At the PBE+D3(BJ) level, ordered Ta1.5Nb1.5Br8 [#8] (remark: doubtful: the gap is so narrow that the bands may be crossed or inverted) shows a calculated band-gap energy of 0.06 eV.